Relaxed structures from a DFT study of these cases:
- Ti on Si's site with added H near the interface of Si4O5N2 on Si(001)
- Ti on Si's site near the interface of Si4O5N2 on Si(001)

They can include metastable forms and reference structures, such as a clean host or a free molecule. Learned potentials proposed many of the starting structures, and made any amorphous part.

A periodic cell (H6N22O54Si153Ti, charge -3, net moment 1 μB), relaxed in r2SCAN:
236
Lattice="11.5491 0 0 0 11.5491 0 -0.5436 -0.5228 28.8671" pbc="T T T"
O 10.895 7.285 0.156
O 0.398 11.327 0.252
O 3.286 11.305 0.293
Si 10.305 11.41 0.498
Si 9.283 3.826 0.565
O 5.136 6.009 0.582
Si 4.553 7.518 0.643
Si 4.927 11.241 0.632
Si 2.191 3.554 0.675
Si 5.186 3.27 0.838
Si 9.452 7.442 1.011
Si 2.257 7.57 1.024
Si 1.833 11.336 1.107
Si 9.535 1.769 1.792
O 5.551 8.07 1.801
Si 5.455 5.221 2.038
Si 1.767 5.508 2.035
Si 9.53 9.579 1.955
Si 5.464 1.438 2.13
Si 1.811 1.81 2.224
Si 9.354 5.5 2.217
Si 5.519 9.652 2.285
Si 1.796 9.413 2.379
Si 7.562 1.706 3.243
Si 11.319 1.83 3.396
Si 11.366 5.544 3.431
Si 7.369 5.591 3.414
Si 7.598 9.634 3.388
Si 3.63 5.544 3.505
Si 11.31 9.437 3.515
Si 3.672 1.71 3.623
Si 3.671 9.546 3.736
Si 7.455 3.627 4.726
Si 7.471 7.592 4.715
Si 7.556 -0.08 4.814
Si 11.308 7.481 4.826
Si 11.321 11.428 4.791
Si 3.663 3.668 4.918
Si 11.315 3.672 4.851
Si 3.664 7.495 4.884
Si 3.618 11.43 5.049
Si 1.687 3.658 6.211
Si 5.617 3.66 6.216
Si 9.353 3.671 6.178
Si 1.693 7.514 6.189
Si 5.61 7.538 6.192
Si 9.364 7.513 6.162
Si 1.635 11.411 6.246
Si 5.632 11.407 6.224
Si 9.432 11.417 6.21
Si 1.665 9.454 7.533
Si 9.379 9.459 7.533
Si 1.676 1.766 7.595
Si 5.598 1.754 7.592
Si 9.382 1.762 7.597
Si 1.678 5.591 7.554
Si 5.612 5.604 7.553
Si 9.354 5.605 7.555
Si 5.575 9.465 7.557
Si 3.64 1.745 8.889
Si 11.315 1.764 8.948
Si 3.639 5.58 8.868
Si 11.296 5.606 8.92
Si 3.6 9.472 8.87
Si 11.307 9.469 8.902
Si 7.468 1.706 9.007
Si 7.474 5.639 8.995
Si 7.476 9.47 8.95
Si 3.616 -0.158 10.247
Si 3.583 7.517 10.183
Si 11.314 -0.168 10.302
Si 3.656 3.653 10.253
Si 7.479 3.666 10.294
Si 11.346 3.675 10.296
Si 11.295 7.562 10.26
Si 7.409 7.595 10.366
Si 7.398 11.321 10.428
Si 1.723 -0.192 11.631
Si 1.748 3.633 11.633
Si 9.411 3.633 11.623
Si 5.559 3.655 11.649
Si 1.693 7.537 11.582
Si 5.39 7.69 11.648
Si 9.408 -0.177 11.695
Si 9.404 7.619 11.65
Si 5.394 11.247 11.777
Si 9.462 5.611 12.845
Si 5.478 5.69 12.837
Si 1.744 5.584 12.935
Si 2.12 9.428 12.933
Si 1.756 1.722 13.047
Si 5.53 1.705 13.016
Si 9.435 1.745 13.063
Si 9.562 9.499 13.12
Si 4.705 9.42 13.252
Si 7.479 5.776 14.022
Si -0.213 5.438 14.242
Si 3.658 5.703 14.33
Si 0.1 9.418 14.339
Si -0.171 1.686 14.434
Si 7.467 1.71 14.379
Si 3.678 1.8 14.462
Si 7.653 9.695 14.53
Si 7.35 3.856 15.284
Si -0.066 7.377 15.506
Si 7.579 7.555 15.558
Si 3.612 3.821 15.739
Ti 5.46 9.334 15.746
Si -0.118 -0.267 15.799
Si 3.817 -0.149 15.762
Si -0.237 3.598 15.824
Si 3.69 7.552 15.834
Si 7.669 0.015 16.106
Si 9.105 3.873 16.742
Si 9.53 7.104 16.742
Si 5.646 4.471 16.782
Si 5.788 6.832 16.941
Si 1.724 6.859 16.931
Si 1.837 0.197 16.985
H 1.759 1.694 17.048
Si 1.72 4.376 17.066
Si 5.56 0.144 17.264
N 9.355 5.443 17.399
Si 9.735 -0.01 17.472
O 8.354 2.829 17.847
O 5.347 10.16 18.086
O 1.365 7.827 18.242
O 6.065 4.003 18.352
N 9.811 7.653 18.398
O 10.304 1.143 18.547
N 5.72 1.394 18.523
O 6.341 6.969 18.506
O 9.551 10.275 18.493
O 2.014 3.726 18.573
Si 6.945 2.671 18.652
Si 9.751 6.027 18.924
Si 1.889 -0.031 19.323
Si 9.446 8.955 19.404
O 11.174 5.467 19.47
O 3.447 8.693 19.515
Si 4.456 9.968 19.47
N 3.607 -0.075 19.625
Si 1.838 8.389 19.664
Si 4.583 1.344 19.834
Si 7.192 7.083 19.866
Si 10.92 1.335 20.043
N 1.095 1.501 19.974
Si 1.959 3.055 20.043
N 7.857 8.689 20.001
N 1.232 10.009 20.047
N 8.536 5.943 20.114
O 7.427 2.399 20.177
N 3.517 2.546 20.614
O 1.404 7.125 20.698
O 5.464 9.731 20.715
O 7.594 -0.267 20.819
Si 0.488 5.726 20.82
O 10.421 9.03 20.762
O 10.652 0.011 20.931
O 10.193 2.511 20.91
H 6.208 6.872 20.931
O 1.361 4.316 20.997
Si 7.054 9.769 21.032
Si -0.055 10.204 21.166
Si 7.076 1.218 21.257
N 5.399 1.171 21.401
Si 9.048 5.662 21.715
N 10.779 5.887 22.031
H 2.932 0.524 22.11
Si 3.9 1.623 22.101
O 8.662 4.174 22.225
Si 9.289 2.688 22.263
O 8.039 1.663 22.483
O 8.12 6.701 22.555
O 7.303 9.275 22.576
O 0.577 10.363 22.67
Si 7.232 7.822 23.295
O 5.643 7.426 23.356
O 10.206 2.472 23.57
O 3.944 2.064 23.675
H 1.272 4.746 23.729
Si 10.968 6.168 23.718
O 10.804 7.752 24.073
Si 1.017 10.888 24.16
H 7.076 4.389 24.319
N 0.864 5.463 24.314
O 3.225 8.081 24.329
O 2.52 -0.065 24.381
O 9.652 5.543 24.458
O 0.057 0.551 24.618
Si 4.71 7.507 24.679
Si 3.581 1.045 24.932
Si 10.497 1.674 24.941
N 7.832 7.758 24.902
N 0.88 9.486 25.129
N 7.109 4.956 25.154
Si 8.382 6.094 25.307
Si 10.906 8.76 25.346
O 4.913 0.27 25.426
O 4.602 6.019 25.356
O 9.788 9.92 25.422
Si 2.198 8.499 25.539
O 9.211 0.924 25.584
N 5.375 8.616 25.812
O 11.016 2.778 25.985
Si 1.345 5.547 25.972
Si 7.055 8.833 26.024
N 7.268 10.555 26.012
O 3.019 1.95 26.147
Si 5.732 5.136 26.16
O 1.809 7.077 26.215
Si 8.897 11.021 26.238
O 2.477 4.47 26.392
O 2.964 9.385 26.636
Si 5.927 -0.087 26.664
O 10.878 7.916 26.719
N 5.092 3.667 26.786
N 8.862 6.165 26.93
Si 3.397 3.287 27.029
N -0.006 5.256 27.003
Si 4.451 9.091 27.173
O 6.487 1.294 27.297
Si -0.398 3.614 27.359
O 6.29 6.037 27.399
Si 10.449 6.511 27.425
O 7.448 8.381 27.537
O 9.223 11.011 27.822
Si 6.067 2.746 27.938
Si 7.621 6.795 27.948
N 5.097 10.524 27.88
O 0.73 2.844 28.2
O 4.347 7.858 28.19
O 9.872 3.586 28.304
O 7.429 3.45 28.443
H 1.193 7.293 28.535
N 3.184 2.985 28.731

A periodic cell (H6N22O54Si153Ti, charge +1, net moment 1 μB), relaxed in r2SCAN:
236
Lattice="11.5491 0 0 0 11.5491 0 -0.5436 -0.5228 28.8671" pbc="T T T"
O 10.913 7.293 0.168
O 3.304 11.324 0.322
O 0.395 11.35 0.299
Si 10.3 11.418 0.491
Si 2.197 3.556 0.647
Si 9.297 3.845 0.567
O 5.147 6.024 0.59
Si 4.571 7.535 0.648
Si 4.946 11.251 0.617
Si 5.199 3.281 0.82
Si 9.466 7.447 1.001
Si 2.269 7.59 1.004
Si 1.845 11.351 1.114
Si 9.558 1.789 1.803
O 5.543 8.068 1.846
Si 5.468 5.235 2.031
Si 1.79 5.528 2.011
Si 9.549 9.581 1.953
Si 5.484 1.454 2.129
Si 1.835 1.827 2.226
Si 9.373 5.517 2.228
Si 5.53 9.663 2.28
Si 1.815 9.422 2.372
Si 7.58 1.721 3.252
Si 11.349 1.861 3.401
Si 7.383 5.608 3.411
Si 11.402 5.562 3.418
Si 7.613 9.654 3.381
Si 3.643 5.561 3.496
Si 11.334 9.457 3.505
Si 3.695 1.725 3.621
Si 3.684 9.568 3.733
Si 7.487 3.649 4.721
Si 7.491 7.614 4.696
Si 7.576 -0.063 4.808
Si 11.376 3.705 4.848
Si 11.351 7.501 4.804
Si 11.357 11.451 4.772
Si 3.692 3.687 4.904
Si 3.692 7.514 4.864
Si 3.635 11.451 5.044
Si 9.406 3.71 6.14
Si 9.4 7.53 6.125
Si 1.66 -0.11 6.244
Si 9.47 -0.101 6.181
Si 1.741 3.686 6.227
Si 5.636 3.676 6.206
Si 1.731 7.535 6.178
Si 5.633 7.557 6.176
Si 5.652 11.429 6.212
Si 9.445 1.807 7.548
Si 5.643 5.628 7.543
Si 9.408 5.626 7.53
Si 1.704 9.48 7.524
Si 5.609 9.486 7.54
Si 9.438 9.482 7.491
Si 1.715 1.783 7.604
Si 5.618 1.769 7.584
Si 1.736 5.63 7.569
Si 3.671 1.776 8.916
Si 7.531 1.786 8.928
Si 11.351 1.807 8.939
Si 3.692 5.645 8.901
Si 7.525 5.632 8.943
Si 11.343 5.629 8.91
Si 3.643 9.49 8.865
Si 7.532 9.473 8.893
Si 11.35 9.47 8.884
Si 3.652 -0.157 10.265
Si 7.578 -0.154 10.268
Si 11.303 -0.151 10.254
Si -0.184 3.705 10.299
Si 3.678 3.698 10.254
Si 7.515 3.692 10.284
Si 3.654 7.597 10.251
Si 7.525 7.579 10.279
Si 11.354 7.577 10.256
Si 1.68 -0.155 11.621
Si 5.629 -0.143 11.604
Si 1.775 3.687 11.633
Si 5.579 3.72 11.629
Si 9.431 3.652 11.625
Si 1.724 7.567 11.622
Si 9.454 7.606 11.628
Si 5.578 7.692 11.602
Si 9.449 -0.163 11.71
Si 9.474 5.619 12.852
Si 5.529 5.732 12.863
Si 5.573 1.786 13.02
Si 1.744 5.616 12.975
Si 1.734 1.781 13.062
Si 9.443 1.766 13.057
Si 1.815 9.423 13.08
Si 5.574 9.511 13.147
Si 9.44 9.477 13.091
Ti 3.658 11.102 13.325
Si 7.51 5.785 14.053
Si -0.222 5.44 14.26
Si 3.682 5.763 14.32
Si 7.486 1.714 14.399
Si -0.145 9.419 14.396
Si -0.193 1.689 14.459
Si 3.678 1.89 14.507
Si 7.538 9.633 14.519
Si 7.326 3.859 15.283
Si -0.126 7.363 15.538
Si 7.515 7.553 15.605
Si -0.173 -0.256 15.826
Si 3.755 -0.191 15.814
Si -0.279 3.604 15.837
Si 3.59 3.906 15.775
Si 3.722 7.431 16.019
Si 7.624 -0.024 16.074
Si 9.058 3.856 16.759
Si 5.639 4.437 16.814
Si 9.481 7.086 16.789
Si 1.767 0.163 17.029
H 1.73 1.662 17.023
Si 5.791 6.789 16.992
Si 1.65 6.867 16.983
Si 1.655 4.365 17.103
Si 5.583 -0.045 17.325
N 9.293 5.424 17.416
Si 9.687 -0.049 17.491
O 8.3 2.752 17.781
O 5.36 10.104 18.214
O 1.32 7.838 18.267
N 5.655 1.332 18.446
O 6.04 3.935 18.353
N 9.768 7.628 18.424
O 10.246 1.113 18.535
O 6.306 6.945 18.536
O 9.468 10.225 18.469
Si 6.905 2.583 18.623
O 1.978 3.678 18.558
Si 9.707 5.999 18.96
Si 1.849 -0.064 19.38
Si 9.386 8.929 19.438
O 11.144 5.441 19.464
N 3.564 -0.115 19.625
O 3.406 8.656 19.555
Si 4.426 9.925 19.56
Si 1.799 8.368 19.715
Si 4.543 1.308 19.812
Si 7.15 7.045 19.921
Si 10.866 1.315 20.046
N 1.046 1.471 19.961
Si 1.924 3.021 20.05
N 7.801 8.652 20.03
O 7.413 2.307 20.122
N 8.495 5.907 20.137
N 1.186 9.987 20.074
N 3.487 2.513 20.583
O 1.364 7.091 20.705
O 7.556 -0.315 20.811
Si 0.448 5.691 20.834
O 10.376 9.017 20.772
O 5.41 9.686 20.818
O 10.592 -0.015 20.913
O 10.149 2.5 20.895
O 1.326 4.281 20.98
H 6.148 6.816 20.96
Si 7.014 9.733 21.084
Si -0.108 10.192 21.199
Si 7.055 1.171 21.252
N 5.374 1.15 21.36
Si 9.019 5.633 21.749
N 10.752 5.857 22.04
H 2.909 0.514 22.101
Si 3.885 1.606 22.093
O 8.622 4.144 22.237
Si 9.26 2.664 22.271
O 8.011 1.636 22.467
O 8.103 6.692 22.562
O 7.317 9.266 22.617
O 0.533 10.38 22.684
Si 7.231 7.81 23.33
O 5.644 7.421 23.371
O 10.195 2.444 23.559
O 3.95 2.05 23.659
Si 10.964 6.158 23.73
H 1.231 4.694 23.762
O 10.805 7.743 24.075
Si 1.01 10.894 24.177
H 7.079 4.371 24.343
N 0.865 5.458 24.316
O 3.228 8.093 24.338
O 2.521 -0.07 24.375
O 9.647 5.53 24.463
O 0.065 0.561 24.648
Si 4.707 7.511 24.689
Si 3.583 1.039 24.925
Si 10.491 1.674 24.946
N 7.839 7.745 24.93
N 0.88 9.485 25.133
N 7.109 4.95 25.172
Si 8.385 6.081 25.325
Si 10.906 8.756 25.346
O 4.92 0.273 25.425
O 4.598 6.026 25.376
O 9.791 9.918 25.426
Si 2.199 8.504 25.545
O 9.206 0.928 25.594
N 5.38 8.618 25.823
O 10.991 2.798 25.981
Si 1.352 5.551 25.971
Si 7.061 8.831 26.039
N 7.274 10.553 26.023
O 3.028 1.948 26.143
Si 5.731 5.144 26.167
O 1.811 7.08 26.219
Si 8.901 11.02 26.234
O 2.479 4.471 26.4
Si 5.938 -0.079 26.655
O 10.877 7.918 26.725
O 2.961 9.381 26.658
N 5.098 3.67 26.793
Si 3.404 3.287 27.014
N 0.009 5.261 27.017
N 8.87 6.152 26.951
Si 4.456 9.103 27.171
O 6.498 1.298 27.305
Si -0.394 3.622 27.352
O 6.29 6.034 27.419
Si 10.459 6.514 27.429
O 7.454 8.382 27.559
O 9.228 11.019 27.829
Si 6.083 2.753 27.923
Si 7.623 6.794 27.948
N 5.103 10.541 27.881
O 0.725 2.828 28.195
O 4.382 7.894 28.226
O 9.899 3.604 28.338
O 7.434 3.452 28.474
H 1.204 7.319 28.519
N 3.192 2.986 28.732

A periodic cell (H6N22O54Si153Ti, charge +2), relaxed in r2SCAN:
236
Lattice="11.5491 0 0 0 11.5491 0 -0.5436 -0.5228 28.8671" pbc="T T T"
O 10.908 7.297 0.172
O 0.386 11.35 0.307
O 3.295 11.33 0.33
Si 10.291 11.422 0.487
Si 2.19 3.553 0.643
Si 9.29 3.848 0.566
O 5.135 6.023 0.59
Si 4.561 7.536 0.648
Si 4.939 11.254 0.614
Si 5.194 3.28 0.818
Si 9.459 7.449 0.999
Si 2.258 7.591 1.004
Si 1.836 11.353 1.118
Si 9.545 1.792 1.805
O 5.53 8.069 1.849
Si 9.533 9.583 1.95
Si 5.457 5.235 2.03
Si 1.775 5.526 2.013
Si 5.474 1.456 2.133
Si 1.821 1.832 2.235
Si 9.36 5.519 2.227
Si 5.517 9.662 2.284
Si 1.802 9.419 2.377
Si 7.569 1.723 3.252
Si 11.331 1.864 3.405
Si 7.37 5.612 3.408
Si 11.382 5.562 3.418
Si 7.601 9.659 3.379
Si 3.628 5.56 3.494
Si 11.316 9.465 3.503
Si 3.683 1.726 3.622
Si 3.67 9.572 3.736
Si 7.471 3.654 4.718
Si 7.476 7.616 4.691
Si 7.56 -0.061 4.808
Si 11.334 7.504 4.8
Si 11.339 11.454 4.779
Si 3.676 3.689 4.906
Si 11.35 3.71 4.857
Si 3.678 7.512 4.862
Si 3.621 11.451 5.048
Si 9.379 7.539 6.122
Si 1.642 -0.103 6.245
Si 5.639 -0.113 6.212
Si 9.447 -0.095 6.187
Si 1.722 3.689 6.223
Si 5.623 3.679 6.201
Si 9.375 3.709 6.15
Si 1.712 7.54 6.172
Si 5.62 7.562 6.171
Si 5.625 5.632 7.537
Si 9.384 5.638 7.527
Si 1.684 9.481 7.516
Si 5.593 9.488 7.534
Si 9.415 9.484 7.495
Si 1.697 1.792 7.602
Si 5.602 1.777 7.582
Si 9.419 1.804 7.564
Si 1.721 5.633 7.561
Si 3.623 9.507 8.849
Si 3.656 1.778 8.903
Si 7.499 1.784 8.948
Si 11.331 1.805 8.94
Si 3.676 5.637 8.897
Si 7.497 5.641 8.949
Si 11.322 5.625 8.898
Si 7.502 9.499 8.905
Si 11.327 9.494 8.882
Si 3.634 -0.151 10.249
Si 3.633 7.605 10.223
Si 11.328 7.581 10.224
Si 7.5 -0.156 10.311
Si 11.333 -0.142 10.27
Si -0.191 3.709 10.292
Si 3.671 3.692 10.256
Si 7.503 3.702 10.29
Si 7.495 7.601 10.283
Si 1.722 -0.118 11.63
Si 1.762 3.675 11.631
Si 5.574 3.723 11.64
Si 9.428 3.657 11.622
Si 1.698 7.526 11.592
Si 9.435 7.592 11.614
Si 5.515 7.684 11.631
Si 5.513 -0.111 11.659
Si 9.431 -0.132 11.668
Si 9.468 5.619 12.858
Si 5.514 5.728 12.879
Si 1.802 9.468 12.91
Si 5.562 1.794 13.023
Si 1.75 5.601 12.965
Si 9.38 9.496 13.021
Si 1.751 1.768 13.052
Si 9.441 1.768 13.056
Si 5.63 9.581 13.069
Si 7.503 5.79 14.056
Si -0.212 5.429 14.252
Si 3.664 5.731 14.344
Si -0.198 9.392 14.336
Si -0.172 1.704 14.43
Si 7.485 1.74 14.384
Si 3.671 1.838 14.443
Si 7.514 9.634 14.552
Si 7.33 3.869 15.298
Ti 2.344 9.484 15.344
Si -0.104 7.358 15.533
Si 7.533 7.551 15.613
Si 3.887 -0.14 15.729
Si -0.165 -0.273 15.78
Si -0.275 3.598 15.843
Si 3.615 3.834 15.754
Si 3.79 7.502 15.964
Si 7.656 0.003 16.058
Si 9.069 3.867 16.761
Si 5.634 4.433 16.823
Si 9.497 7.098 16.806
H 1.843 1.531 16.862
Si 1.796 0.045 17.049
Si 5.814 6.776 17.004
Si 1.706 6.862 16.975
Si 1.694 4.329 17.07
Si 5.635 -0.049 17.348
N 9.311 5.437 17.416
Si 9.711 -0.061 17.501
O 8.32 2.76 17.787
O 1.367 7.861 18.244
O 5.397 10.103 18.224
N 5.679 1.334 18.445
O 6.051 3.939 18.363
N 9.797 7.633 18.433
O 10.279 1.11 18.518
O 1.987 3.658 18.538
O 6.312 6.955 18.546
O 9.482 10.22 18.472
Si 6.925 2.593 18.63
Si 9.725 6 18.966
Si 1.872 -0.078 19.419
O 11.162 5.437 19.459
Si 9.399 8.926 19.453
N 3.588 -0.116 19.612
O 3.432 8.657 19.551
Si 4.455 9.922 19.566
Si 1.826 8.362 19.718
Si 4.565 1.311 19.814
N 1.069 1.46 19.944
Si 7.162 7.043 19.933
Si 10.886 1.31 20.04
Si 1.946 3.019 20.04
N 7.814 8.651 20.035
O 7.433 2.305 20.125
N 8.51 5.908 20.137
N 1.208 9.976 20.091
N 3.504 2.51 20.577
O 1.383 7.08 20.685
O 7.572 -0.316 20.809
Si 0.461 5.684 20.834
O 10.391 9.013 20.781
O 5.427 9.687 20.828
O 10.61 -0.023 20.894
O 10.17 2.493 20.886
O 1.343 4.274 20.965
H 6.156 6.813 20.967
Si 7.032 9.733 21.095
Si -0.095 10.187 21.212
Si 7.075 1.17 21.256
N 5.391 1.151 21.359
Si 9.033 5.633 21.753
N 10.768 5.857 22.038
H 2.927 0.511 22.091
Si 3.903 1.605 22.096
O 8.641 4.14 22.226
Si 9.283 2.662 22.268
O 8.035 1.632 22.466
O 8.11 6.694 22.555
O 7.335 9.266 22.623
O 0.538 10.392 22.691
Si 7.239 7.807 23.335
O 5.65 7.427 23.369
O 10.221 2.442 23.551
O 3.96 2.048 23.658
Si 10.972 6.158 23.734
H 1.212 4.667 23.786
O 10.814 7.743 24.075
Si 1.016 10.898 24.191
H 7.08 4.363 24.347
N 0.87 5.456 24.32
O 3.231 8.093 24.337
O 2.528 -0.067 24.37
O 9.647 5.531 24.454
O 0.074 0.565 24.664
Si 4.71 7.51 24.688
Si 3.588 1.039 24.928
Si 10.495 1.676 24.948
N 7.845 7.741 24.932
N 0.882 9.486 25.136
N 7.111 4.946 25.172
Si 8.389 6.075 25.326
Si 10.909 8.757 25.349
O 4.923 0.274 25.427
O 4.601 6.024 25.37
O 9.793 9.92 25.423
Si 2.203 8.504 25.546
O 9.204 0.929 25.58
N 5.383 8.616 25.824
O 10.979 2.807 25.982
Si 1.353 5.553 25.977
Si 7.064 8.829 26.041
N 7.275 10.551 26.024
O 3.027 1.95 26.14
Si 5.731 5.142 26.165
O 1.811 7.082 26.221
Si 8.902 11.023 26.228
O 2.478 4.472 26.405
Si 5.94 -0.081 26.657
O 10.874 7.919 26.727
O 2.964 9.384 26.657
N 5.096 3.669 26.793
Si 3.402 3.287 27.014
N 0.01 5.263 27.024
N 8.871 6.146 26.952
Si 4.458 9.102 27.171
O 6.499 1.296 27.31
Si -0.399 3.625 27.355
O 6.287 6.033 27.417
Si 10.458 6.515 27.433
O 7.457 8.38 27.56
O 9.23 11.029 27.823
Si 6.082 2.753 27.921
Si 7.621 6.791 27.946
N 5.101 10.54 27.884
O 0.72 2.823 28.192
O 4.376 7.895 28.227
O 9.899 3.608 28.348
O 7.431 3.455 28.471
H 1.191 7.324 28.521
N 3.187 2.983 28.733

A periodic cell (H6N22O54Si153Ti, charge +2), relaxed in r2SCAN:
236
Lattice="11.5491 0 0 0 11.5491 0 -0.5436 -0.5228 28.8671" pbc="T T T"
O 10.915 7.303 0.171
O 3.306 11.346 0.33
O 0.397 11.371 0.309
Si 10.302 11.432 0.493
Si 2.199 3.565 0.646
Si 9.298 3.856 0.566
O 5.144 6.037 0.593
Si 4.949 11.264 0.615
Si 4.572 7.549 0.651
Si 5.199 3.289 0.819
Si 9.468 7.46 0.999
Si 2.269 7.608 1.002
Si 1.848 11.37 1.12
Si 9.558 1.805 1.813
O 5.537 8.081 1.857
Si 5.467 5.245 2.03
Si 1.79 5.543 2.009
Si 9.549 9.595 1.954
Si 5.486 1.468 2.139
Si 1.835 1.846 2.238
Si 9.375 5.531 2.227
Si 5.528 9.678 2.282
Si 1.815 9.437 2.375
Si 7.581 1.741 3.264
Si 11.348 1.881 3.412
Si 7.384 5.626 3.408
Si 11.402 5.579 3.417
Si 7.613 9.673 3.38
Si 3.643 5.58 3.495
Si 11.332 9.477 3.506
Si 3.696 1.744 3.629
Si 3.683 9.589 3.736
Si 7.486 3.679 4.73
Si 7.488 7.633 4.693
Si 11.354 -0.08 4.781
Si 7.575 -0.048 4.815
Si 11.348 7.519 4.803
Si 3.69 3.712 4.91
Si 11.37 3.733 4.859
Si 3.691 7.533 4.863
Si 3.632 -0.079 5.05
Si 9.397 7.558 6.123
Si 1.657 -0.088 6.249
Si 5.649 -0.099 6.216
Si 9.467 -0.08 6.191
Si 1.74 3.709 6.234
Si 5.633 3.701 6.212
Si 9.401 3.736 6.159
Si 1.728 7.559 6.174
Si 5.631 7.581 6.173
Si 5.635 5.661 7.548
Si 9.401 5.671 7.542
Si 1.696 9.497 7.523
Si 5.603 9.504 7.542
Si 9.431 9.498 7.501
Si 1.709 1.809 7.607
Si 5.615 1.796 7.585
Si 9.437 1.831 7.559
Si 1.731 5.663 7.573
Si 3.669 1.779 8.906
Si 7.522 1.798 8.936
Si 11.344 1.82 8.942
Si 3.686 5.651 8.914
Si 11.345 5.652 8.92
Si 3.634 9.534 8.86
Si 7.521 9.528 8.901
Si 11.348 9.522 8.891
Si 7.508 5.661 8.957
Si 3.631 7.637 10.248
Si 11.32 7.62 10.25
Si 3.647 -0.135 10.273
Si 7.528 -0.123 10.305
Si 11.337 -0.12 10.282
Si 3.669 3.701 10.252
Si 7.511 3.719 10.282
Si 11.353 3.727 10.295
Si 7.537 7.631 10.282
Si 1.728 -0.115 11.632
Si 5.567 -0.099 11.628
Si 1.761 3.674 11.622
Si 5.575 3.718 11.62
Si 9.423 3.664 11.627
Si 1.701 7.583 11.642
Si 5.564 7.728 11.609
Si 9.445 -0.134 11.684
Si 9.448 7.628 11.658
Si 9.46 5.629 12.854
Si 5.525 5.739 12.858
Si 5.574 1.796 13.014
Si 1.718 5.599 12.968
Si 1.729 1.774 13.055
Si 9.438 1.775 13.058
Si 9.428 9.518 13.082
Si 1.718 9.58 13.064
Si 5.606 9.727 13.227
Ti 3.713 8.134 13.541
Si 7.502 5.812 14.069
Si -0.239 5.438 14.273
Si 3.666 5.594 14.335
Si -0.191 1.7 14.444
Si 7.484 1.731 14.389
Si 3.676 1.752 14.404
Si -0.186 9.415 14.417
Si 7.577 9.651 14.568
Si 7.323 3.87 15.279
Si -0.133 7.359 15.546
Si 7.519 7.566 15.635
Si 3.786 -0.209 15.743
Si -0.184 -0.24 15.815
Si -0.286 3.592 15.839
Si 3.599 3.743 15.795
Si 3.731 7.485 15.996
Si 7.654 -0.001 16.079
Si 9.055 3.855 16.756
Si 5.63 4.419 16.811
Si 9.485 7.076 16.808
H 1.902 1.538 16.943
Si 1.791 0.035 16.999
Si 1.653 6.838 16.968
Si 5.793 6.771 17.003
Si 1.668 4.331 17.087
Si 5.618 -0.106 17.316
N 9.287 5.416 17.424
Si 9.694 -0.059 17.501
O 8.29 2.732 17.748
O 5.37 10.054 18.201
O 6.03 3.904 18.343
O 1.352 7.804 18.256
N 5.643 1.296 18.407
N 9.787 7.612 18.435
O 10.24 1.109 18.534
O 1.982 3.647 18.542
O 6.289 6.915 18.548
O 9.478 10.204 18.462
Si 6.9 2.551 18.598
Si 9.711 5.982 18.971
Si 1.856 -0.112 19.37
Si 9.392 8.913 19.445
O 11.147 5.412 19.461
O 3.418 8.621 19.547
N 3.571 -0.152 19.602
Si 4.435 9.89 19.556
Si 1.81 8.331 19.717
Si 4.544 1.274 19.796
N 1.056 1.433 19.923
Si 7.15 7.024 19.931
Si 10.875 1.294 20.042
Si 1.931 2.988 20.035
N 7.803 8.632 20.02
O 7.419 2.265 20.087
N 8.496 5.89 20.141
N 1.193 9.948 20.072
N 3.492 2.48 20.563
O 1.371 7.054 20.696
O 7.566 -0.339 20.792
Si 0.451 5.657 20.835
O 10.377 9 20.78
O 5.418 9.664 20.813
O 10.603 -0.039 20.899
O 10.167 2.481 20.893
O 1.327 4.242 20.965
H 6.148 6.802 20.97
Si 7.022 9.712 21.081
Si 7.066 1.146 21.234
Si -0.098 10.17 21.204
N 5.383 1.124 21.336
Si 9.022 5.618 21.757
N 10.758 5.839 22.04
H 2.925 0.485 22.088
Si 3.898 1.581 22.081
O 8.625 4.125 22.227
Si 9.27 2.649 22.267
O 8.021 1.617 22.445
O 8.104 6.681 22.561
O 7.329 9.254 22.611
O 0.545 10.376 22.681
Si 7.237 7.801 23.333
O 5.648 7.422 23.373
O 3.963 2.035 23.641
O 10.2 2.436 23.557
Si 10.969 6.154 23.732
H 1.217 4.671 23.782
O 10.81 7.741 24.072
Si 1.018 10.892 24.179
N 0.87 5.457 24.319
O 3.232 8.096 24.339
O 2.529 -0.071 24.371
H 7.08 4.367 24.352
O 9.647 5.528 24.46
O 0.072 0.56 24.645
Si 4.71 7.514 24.692
Si 3.592 1.037 24.92
Si 10.499 1.672 24.948
N 7.844 7.743 24.931
N 0.883 9.485 25.132
N 7.112 4.951 25.176
Si 8.389 6.079 25.328
Si 10.91 8.755 25.345
O 4.929 0.277 25.423
O 4.601 6.031 25.38
O 9.795 9.919 25.429
Si 2.204 8.505 25.548
O 9.215 0.929 25.596
N 5.385 8.624 25.824
O 11 2.801 25.978
Si 1.355 5.554 25.974
Si 7.067 8.835 26.038
N 7.281 10.557 26.025
O 3.036 1.954 26.131
Si 5.734 5.149 26.17
O 1.815 7.082 26.222
Si 8.908 11.023 26.236
O 2.48 4.472 26.404
Si 5.945 -0.073 26.654
O 10.88 7.918 26.723
O 2.964 9.385 26.661
N 5.1 3.675 26.796
Si 3.407 3.289 27.01
N 0.012 5.263 27.022
N 8.873 6.152 26.955
Si 4.461 9.112 27.171
O 6.506 1.304 27.307
Si -0.393 3.624 27.351
O 6.292 6.039 27.423
Si 10.462 6.516 27.431
O 7.461 8.387 27.558
O 9.232 11.027 27.832
Si 6.086 2.759 27.922
Si 7.625 6.8 27.947
N 5.105 10.552 27.882
O 0.722 2.829 28.201
O 4.391 7.909 28.233
O 9.897 3.603 28.334
O 7.431 3.463 28.483
H 1.201 7.342 28.52
N 3.193 2.989 28.731
